Task: estimate the rev-vdW-DF2 result for the reaction Si3H8* → SiH3SiH2SiH2* + H* on Si-terminated IrSi(011) (axes b < a < c) precovered with 4.4 PF3 per nm² (1.57 nm² cell).
Answer: length of the breaking Si-H bond in the transition state 1.61 Å, modulus of the imaginary harmonic frequency of the transition structure on a rigid slab 226 1/cm, q_Bader(ads) at the TS -0.05 e and change in forward activation energy on including zero-point energy -0.02 eV

Q: What does RPBE//rev-vdW-DF2 give for SiHOC(CH3)(CHC(CH3)(O)) adsorbed on the Ir(100) surface (remark: the same calculation in rev-vdW-DF2 missed its lab check)?
A: The E_form using CH4, H2O, SiH4 and H2 gases as references is 4.14 eV.

Q: What does PBEsol on r²SCAN geometries give for Au interstitial in a-Ni50Ta50 (relaxed from the largest voids, mean over sites) (remark: not checked against measurements; a learned potential made the glass; other atoms move most in some hops)?
A: The insertion energy at the transition state of the easiest hop, with respect to bulk Au is 2.73 eV.

Task: estimate the transition-state theory with Eckart tunneling on ωB97M-V//ωB97X-D3(BJ) (ωB97X-V for some structures) result for the reaction of RuH2(PF3)4 with HCl to form RuHCl(PF3)4 and H2 in the gas phase (remark: this method missed its lab check on rates).
Answer: log10 of the high-pressure-limit rate constant (cm³ molecule⁻¹ s⁻¹) at 100 °C -37.7, log10 of the high-pressure-limit rate constant (cm³ molecule⁻¹ s⁻¹) at 200 °C -32.4, log10 of the high-pressure-limit rate constant (cm³ molecule⁻¹ s⁻¹) at 300 °C -28.9 and log10 of the high-pressure-limit rate constant (cm³ molecule⁻¹ s⁻¹) at 400 °C -26.5

Q: What does rev-vdW-DF2 give for an antiparallel bilayer of CdCl2 in AbC AcB stacking (sites lettered from the bottom, anions in capitals) (remark: not checked against measurements)?
A: The valence band edge referenced to the upper vacuum level is -8.105 eV and the conduction band minimum relative to the top vacuum level is -4.476 eV.

Q: What does r2SCAN give for polar o-Hf0.5Zr0.5O2 with 3.12% of the cations replaced by Sr and 1.56% of the O sites left vacant as compensation (clamped to the polar phase's (111) plane at -2% biaxial strain, in its own lowest orientation, one quasi-random Zr16Hf15SrO63 cell) (remark: not checked against measurements)?
A: The shortest pseudocubic lattice parameter is 5.024 Å, the length of the middle pseudocubic axis is 5.070 Å and the max(apc, bpc, cpc) is 5.230 Å.

Q: What does HSE06 ΔSCF on r²SCAN geometries give for an O atom (neighbours Zn at 1.87 Å (which has 4 O), Zn at 2.06 Å (4 O), In at 2.17 Å (6 O), Zn at 2.18 Å (4 O); 2.55 Å from the defect) at interstitial H (charge -1; as H on metal; nearest metals Zn at 1.6 Å, Zn at 1.7 Å, In at 2.8 Å, Zn at 2.8 Å and Zn at 3.3 Å) in indium zinc oxide (amorphous, 1 In per 2 Zn) (remark: not checked against measurements; a learned potential made the glass; usually not the lowest form at this charge; without the cell's charged background, about 0.2 eV higher per unit of positive charge)?
A: The EB(O 1s) − ⟨EB(O 1s, defect-free film)⟩ is -0.31 eV.

Q: What does r²SCAN+rVV10//rev-vdW-DF2 give for the reaction Hf(MeCp)N* + H* → HfN* + MeCpH* on Hf/N-terminated HfN(100) (MeCpH: 1-methylcyclopentadiene) (remark: this method puts whole depositions too far uphill)?
A: The ΔE of reaction with adsorbates at infinite separation is 1.30 eV.

Q: What does HSE06 on r²SCAN geometries give for Co on Ga's site at the threading screw (c-type) dislocation in GaN (P63mc) (Burgers vector [0001], line along [0001], lowest core structure found, one defect per 10.4 Å of line) (remark: the same calculation in r2SCAN missed its lab check in Si)?
A: The defect–dislocation binding energy at midgap EF, q = 0 at the core and q = -1 in the bulk, positive for attraction is 1.81 eV, the dislocation binding energy of the defect with charge +1, positive if attractive is 3.39 eV, the dislocation binding energy of the defect with charge 0, positive if attractive is 1.93 eV and the dislocation binding energy of the defect with charge -1, positive if attractive is 0.96 eV.

Q: What does r²SCAN on HSE06 geometries give for Cd on the Sn site in cassiterite (SnO2) (charge +1, spin 3/2, about C1 symmetry, nucleus: Sn with 6 O at 2.05 to 2.07 Å, 3.77 Å from the atom with the most spin, mean of 2 alike)?
A: The spin density integrated over the atom's Voronoi cell is -0.002 electrons.

Task: estimate the RPBE//r²SCAN+rVV10 result for the etch step O3(g) → O (on 1 Se) + O2 (near the surface, with no covalent bond to it) (O3 breaking its O-O bond) on 1L WSe2 (1.51 nm² cell) (remark: not checked against measurements; a spin crossing wasn't calculated; its electronic state is in doubt).
Answer: reverse reaction barrier 1.55 eV

Task: estimate the harmonic transition-state theory on rev-vdW-DF2 result for the dissociation of adsorbed CH3CH(CH3)OH into adsorbed CH3CH(CH3)O and H on Mo(110) at an EtCp precoverage of 2.3 nm⁻² (1.75 nm² cell) (remark: this method missed its lab check on clean surfaces' barriers; may be too fast, as any rise to the separated fragments isn't counted).
Answer: base-10 logarithm of the forward reaction rate constant in s⁻¹ at 200 °C 11.8, base-10 logarithm of the forward reaction rate constant in s⁻¹ at 300 °C 12.0 and base-10 logarithm of the forward reaction rate constant in s⁻¹ at 400 °C 12.1